4H-SiC, tungsten dopant on a carbon site (WC), Wyckoff 2b site, 4-fold coordinated by Si, mean neighbour distance 1.88 Å by HSE06 -> shortest W–Si bond length, q = 0 2.21 Å, W off-site displacement, q = 0 1.07 Å, shortest W–Si bond length, q = -1 2.25 Å, W off-site displacement, q = -1 1.09 Å
ordered Ge<sub>0.25</sub>Si<sub>0.75</sub> in P-4m2, tungsten at an interstitial site (W<sub>i</sub>), ordered phase of the alloy by r2SCAN -> shortest W–Si bond length, q = 0 2.42 Å